## WSe2 multilayer with 3 layers ordered AbA, CaC, AbA from bottom to top, stacking read from the bottom up, capitals denote anions, electrostatically doped in a symmetric double-gate geometry, carrier temperature 300 K, ions clamped
rev-vdW-DF2 with spin-orbit coupling results
remark: not checked against measurements
share of the doped holes in layer 1 from the bottom at p2D = 3×10¹³ cm⁻²: 0.41
share of the doped holes in layer 2 from the bottom at p2D = 3×10¹³ cm⁻²: 0.17
share of the doped holes in layer 3 from the bottom at p2D = 3×10¹³ cm⁻²: 0.41
share of the doped holes in layer 1 from the bottom at p2D = 1×10¹³ cm⁻²: 0.41
share of the doped holes in layer 2 from the bottom at p2D = 1×10¹³ cm⁻²: 0.18
share of the doped holes in layer 3 from the bottom at p2D = 1×10¹³ cm⁻²: 0.41

## AbA/BcB/CaC-stacked 3-layer MoSe2, stacking read from the bottom up, capitals denote anions, electrostatically doped in a symmetric double-gate geometry, carrier temperature 300 K, ions clamped
r2SCAN+rVV10 results
remark: not checked against measurements
share of the doped holes in layer 1 from the bottom at p2D = 3×10¹³ cm⁻²: 0.19
share of the doped holes in layer 2 from the bottom at p2D = 3×10¹³ cm⁻²: 0.51
share of the doped holes in layer 3 from the bottom at p2D = 3×10¹³ cm⁻²: 0.29
share of the doped holes in layer 1 from the bottom at p2D = 1×10¹³ cm⁻²: 0.16
share of the doped holes in layer 2 from the bottom at p2D = 1×10¹³ cm⁻²: 0.56
share of the doped holes in layer 3 from the bottom at p2D = 1×10¹³ cm⁻²: 0.28